According to PET-OMat-S (machine-learned potential), Ti2NiPd3Si2Ge2 (#5) has a transverse sound velocity v_t of the polycrystalline aggregate of 2.084 km/s and a Debye temperature from elastic constants of 281.9 K.
At the SevenNet-l3i5 (machine-learned potential) level, BaAg2VSe3S (P1) (remark: doubtful: it relaxed to a cell whose proportions differ from the given one's by over 8%) shows a transverse sound velocity v_t of the polycrystalline aggregate of 1.460 km/s and a Debye temperature from elastic constants of 161.3 K.
According to MACE-MPA-0 (machine-learned potential), AuRhGeSeS3 (#12) has a transverse sound velocity v_t of the polycrystalline aggregate of 2.144 km/s and a Debye temperature from elastic constants of 264.5 K.
According to PET-OMat-S (machine-learned potential), Pt2Ni3Pd3Ge4Si4 (I4mm) has a transverse sound velocity v_t of the polycrystalline aggregate of 2.104 km/s and a Debye temperature from elastic constants of 290.3 K.
According to EAM (force field), FeCoPt4Ni6 (#71) has a transverse sound velocity v_t of the polycrystalline aggregate of 1.981 km/s and a Debye temperature from elastic constants of 291.4 K.
According to r²SCAN, Ti2PdCu2Zn2 (#166) has a transverse sound velocity v_t of the polycrystalline aggregate of 2.495 km/s and a Debye temperature from elastic constants of 347.3 K.
According to MACE-MPA-0 (machine-learned potential), Ba4AlInSn2As2 (#6) has a transverse sound velocity v_t of the polycrystalline aggregate of 1.593 km/s and a Debye temperature from elastic constants of 157.7 K.
According to PET-MAD-S 1.6 (machine-learned potential), CuAgSb2S4 (#31) has a transverse sound velocity v_t of the polycrystalline aggregate of 1.910 km/s and a Debye temperature from elastic constants of 224.9 K.
At the PBEsol level, Tl5F3Br2 (C2/m) shows a transverse sound velocity v_t of the polycrystalline aggregate of 0.774 km/s and a Debye temperature from elastic constants of 85.52 K.
According to r²SCAN, ZrTi2V6Mn3 (#71) has a transverse sound velocity v_t of the polycrystalline aggregate of 2.623 km/s and a Debye temperature from elastic constants of 368.9 K.
According to PET-OMat-S (machine-learned potential), In2Ga7BN10 (P1) has a transverse sound velocity v_t of the polycrystalline aggregate of 3.985 km/s and a Debye temperature from elastic constants of 578.8 K.
At the PET-OMat-S (machine-learned potential) level, Cr4AgZnTe5Se3 (#8) shows a transverse sound velocity v_t of the polycrystalline aggregate of 1.802 km/s and a Debye temperature from elastic constants of 206.7 K.